Computed values

Task: estimate the ωB97M-V//ωB97X-D3(BJ) result for the gas-phase dissociation Mo(CO)2(NO) → Mo(CO)2 + NO (remark: not checked against measurements; unsure, as CCSD(T) disagrees; a ground state's spin is unsure).
Answer: bond cleavage energy at 0 K 2.45 eV

Task: estimate the rev-vdW-DF2 result for O incorporated interstitially just under the mixed Al–Ni termination of NiAl(110) (10.0 O/nm² adlayer (7 per cell), weakest-bound atom placed in its most stable position 2.15 to 4.3 Å beneath the surface, all others adsorbed).
Answer: O vib. freq. (fixed host, min. of 3 modes) 400 1/cm, median of the three oxygen vibration frequencies in the rigid-lattice approximation 410 1/cm and frozen-host frequency of the hardest of the three vibrational modes of the oxygen atom 462 1/cm

Task: estimate the RPBE on r2SCAN+rVV10 geometries result for a short-circuited Mo(110)/Hf0.5Zr0.5O2(001)/Mo(110) capacitor with a polar Pca2_1 film (8 cation planes thick, ordered alloy, bcc Mo strained to fit the film, abrupt single-domain model, polarization counted from cubic fluorite, with 1/2 F added for each outermost cation at its top interface, at the bottom electrode) (remark: the same calculation in r2SCAN+rVV10 missed its lab check; includes any change in the interface's bonding).
Answer: electron barrier change ΔΦn upon polarization switching (away from the electrode minus toward it) 0.14 eV

Q: What does LDA on r2SCAN+rVV10 geometries give for a wurtzite AlN(0001) capacitor with short-circuited Rh(001) electrodes (thickness = 8 cation planes, misfit strain applied to the fcc Rh electrodes, abrupt interfaces and a single domain assumed) (remark: not checked against measurements)?
A: The normal component of the electric field within the film (negative if directed against the polarisation) is -0.5 MV/cm.

Task: estimate the PBEsol ΔSCF on HSE06 geometries result for an added F atom (bonded to 1 Si at 1.58 Å; 5.8 Å into the amorphous SiO2 from the interface) at an O vacancy with added F (charge 0; spin moment 1 μB; 3.8 Å into the amorphous SiO2 from the interface) in a stack of SiO2/Si0.75Ge0.25(001) system with the in-plane lattice parameter fixed to that of Si (remark: atoms' shifts narrowly missed their lab check; one small model of the interface; the alloy is an ordered stand-in; the mean of any spin-split line).
Answer: F 1s core-level binding energy with respect to the valence band maximum of Si0.75Ge0.25, calibrated against one experimental line 687.06 eV

Q: What does PBE0-D3(BJ)//ωB97X-D3(BJ) give for gaseous NbO⁺ (triplet, cation of: niobium monoxide) (remark: the singlet is spin-contaminated, so the true gap is probably about twice this)?
A: The singlet–triplet electronic energy gap (ES − ET) is 0.29 eV.

Task: estimate the r2SCAN meta-GGA result for an O atom (bonded to 3 In and 2 Zn; to 3 In and 1 Zn without the defect; 3.98 Å from the defect) at an O vacancy (charge +2; the missing O was bonded to 2 In and 1 Zn; nearest metals In at 2.0 Å, In at 2.1 Å, Zn at 2.3 Å, Ga at 3.1 Å and Zn at 3.2 Å) in a-InGaZnO4 at a low density of 5.24 g/cm³ (remark: not checked against measurements; a learned potential made the glass; includes a lasting rearrangement of the glass; without the cell's charged background, about 0.2 eV higher per unit of positive charge; with the core hole its sign may differ).
Answer: initial-state contribution to the O 1s binding energy shift from the average over O atoms in the defect-free film 0.37 eV and initial-state O 1s core-level binding energy shift relative to the same atom in the defect-free structure 0.65 eV

Q: What does ωB97M-V/C-PCM//B3LYP-D4 with no outer waters and a literature proton hydration energy give for the aqueous equilibrium C3H8NO3⁺ ⇌ C3H7NO3 + H⁺ (ligand, in any protonation state: L-serinate) (remark: the same calculation in ωB97M-V/SMD missed its lab check)?
A: The negative base-10 logarithm of the acid dissociation constant at 25 °C is 0.7.

Task: estimate the DFT-LDA result for wurtzite ZnO with Be on 4.17% of the cation sites (stress-free, one quasi-random Zn46Be2O48 cell, single domain) (remark: not checked against measurements).
Answer: 33 component of the piezoelectric stress tensor e 1.29 C/m2, 31 component of the piezoelectric stress tensor e -0.68 C/m2, 15 component of the piezoelectric stress tensor e -0.53 C/m2 and piezoelectric stress constant e31,f of a clamped thin film -1.33 C/m2

Q: What does r2SCAN meta-GGA give for an O atom (bonded to 2 In and 2 Zn; 2.27 Å from the defect) at interstitial H (charge +1; as a hydroxyl; nearest metals Zn at 2.3 Å, Zn at 2.5 Å, In at 2.5 Å, In at 2.7 Å and In at 2.9 Å) in amorphous In-Ga-Zn oxide (In:Ga:Zn = 5:1:6) (remark: such values missed their lab check; a learned potential made the glass)?
A: The C_Q (e²qQ/h) of ¹⁷O is -2.45 MHz and the quadrupole asymmetry parameter η is 0.09.

Task: estimate the transition-state theory on rev-vdW-DF2//r2SCAN+rVV10 result for HfCl4 adsorbed on chlorinated (-111) surface of monoclinic HfO2 with terminal and bridging Cl coverages of 2.3 and 6.9 nm⁻², respectively (1.31 nm² supercell) (remark: not checked against measurements; includes the strain of a crowded layer).
Answer: log10 of the molecular desorption rate constant in s⁻¹ at 150 °C 12.3

Q: What does PBE0-D3(BJ)//ωB97X-D3(BJ) give for the exchange reaction GeH4(g) + Zn(C2H5)2(g) → GeH3CH2CH3(g) + ZnH(C2H5)(g) (remark: not checked against measurements)?
A: The enthalpy of activation at 298 K (singlet pathway, from separated reactants) is 138.6 kJ mol⁻¹.

Task: estimate the PBEsol ΔSCF on r2SCAN+rVV10 geometries result for a surface O atom (bonded to H and Si, and to B of the adsorbate; donating an H bond to O; 0.1 Å below the adsorbate-free surface's top heavy atom) beside intact adsorbed BH3 on amorphous SiO2 with 4.1 OH per nm² (coverage 0.69 per nm²) (remark: its lab check passed, but had no case like this; one small patch, and a learned potential made the glass; the surface is metastable, as it has a lower form; at best metastable, as a reacted form is lower).
Answer: binding energy Eb of the oxygen 1s level with respect to the vacuum level of the surface without adsorbates (calibrated to one measured line) 539.14 eV and ΔBE(O 1s) vs. the substrate peak 0.98 eV

Task: estimate the a mean-field microkinetic model on rev-vdW-DF2 (worse than guessing on published processes) result for the CpRu(CO)2CH3/H2 thermal ALD process for Ru on Ru(0001) (doses: 10 Pa for 2 s then 100 Pa for 10 s, with 5 s purges) (remark: this model missed its lab check; the model has no sink for the precursor's carbon, so any that stays limits growth; self-limited growth, with solid C favoured).
Answer: net Ru GPC at 400 °C 0.23 atoms/nm²

Q: What does DFT-LDA give for wurtzite GaN with Zn on 12.5% of the cation sites and Hf on 12.5% of the cation sites (stress-free, one quasi-random Ga36Zn6Hf6N48 cell, single domain) (remark: the same calculation in r2SCAN+rVV10 missed its lab check)?
A: The piezoelectric coefficient d33 is 8.1 pm/V, the piezoelectric coefficient d31 is -3.4 pm/V, the piezoelectric coefficient d15 is -3.6 pm/V and the effective piezoelectric coefficient d33,f of a clamped film along c is 5.30 pm/V.

Task: estimate the HSE06 on r2SCAN geometries result for an In atom (with a share of the trapped electrons; neighbours O at 2.13, 2.14, 2.34 and 2.39 Å; nearest metal Ga at 2.68 Å; 1.66 Å from the defect) at an O vacancy (charge 0; the missing O was bonded to 1 In and 2 Ga; nearest metals Ga at 1.6 Å, In at 1.7 Å, Ga at 2.4 Å, Zn at 2.6 Å and In at 3.4 Å) in amorphous In-Ga-Zn-O (In:Ga:Zn = 3:1:1) (remark: such values missed their lab check, which had only other elements; a learned potential made the glass; the sign means little, as η is near 1).
Answer: ¹¹⁵In nuclear quadrupole coupling constant (C_Q) 302 MHz and quadrupole asymmetry parameter η 0.95